Simulation summary

HSE06 run on Sc2In2GaN5 [Immm], (0 1 0) face, 6.8 Å slab finished: E_surf = 0.98 J m-2
GGA-PBEsol run on AuAg4Sn [Amm2], (1 1 0) face, 7.7 Å slab (remark: doubtful: the cells may differ in a second way, such as a distortion that only some of them made, so their differences needn't come from the stated change) finished: E_surf = 0.75 J m-2